First-principles data

compound & case & theory & remark & result \\
\hline
Ru(0001) with one atom added on the surface & added Ru atom (originally bonded to 3 Ru) carrying 5 CO, surface area of 1.57 nm² per cell & r2SCAN+rVV10 & a state may be metastable; its electronic state is in doubt & atoms-in-molecules (AIM) Bader charge of Ru 0.75 e; total ligand charge by Bader partitioning -1.94 e; outward displacement Δz of the ruthenium atom 0.57 angstrom; shortest Ru–surface bond length 2.74 angstrom; number of unbroken bonds between the Ru atom and the surface 2 \\
amorphous InGaZnO$_4$ cooled from the melt at 270 K/ps & Ga atom (neighbours O at 1.84, 1.85 and 1.87 Å; H at 1.65 Å; nearest metal Zn at 3.17 Å; 1.65 Å from the defect) at an O vacancy holding two H (charge +2; as one H on metal and a hydroxyl; the missing O was bonded to 1 In, 1 Ga and 2 Zn; nearest metals Ga at 1.8 Å, In at 2.1 Å, Zn at 2.4 Å, Zn at 2.5 Å and In at 3.5 Å) & r²SCAN & such values missed their lab check; a learned potential made the glass; the sign means little, as η is near 1 & ⁷¹Ga C_Q 9.9 MHz; asymmetry parameter of the nuclear quadrupole interaction 0.93 \\
a-SiO$_2$ surface, OH coverage 4.1 nm⁻² & reaction O-H* + O-AlMeCl* → (O)2AlCl* + CH4 (later ligand exchange; following O-H* + AlMe2Cl → O-AlMeCl* + CH4; the grafted Al is bonded to one O and one OH of the surface), A = 1.45 nm² per surface cell & transition-state theory on RPBE//r2SCAN+rVV10 & r2SCAN+rVV10 missed its lab check on barriers; one patch of a glass that a learned potential made & common logarithm of the reaction rate constant over the barrier (s⁻¹) at T = 100 °C -3.3; common logarithm of the reaction rate constant over the barrier (s⁻¹) at T = 200 °C 0.1; common logarithm of the reaction rate constant over the barrier (s⁻¹) at T = 300 °C 2.4; common logarithm of the reaction rate constant over the barrier (s⁻¹) at T = 400 °C 4.0 \\
pristine (-111) facet of m-HfO$_2$ & surface Hf atom (bonded to 6 O, and to N of the adsorbate; 1.3 Å below the adsorbate-free surface's top heavy atom) beside intact adsorbed pyridine, surface coverage 0.76 nm⁻² & r2SCAN on r2SCAN+rVV10 geometries & - & ground-state partial charge on Hf from Bader analysis 2.63 e; Bader charge of Hf with the core hole (hole charge included) 2.77 e \\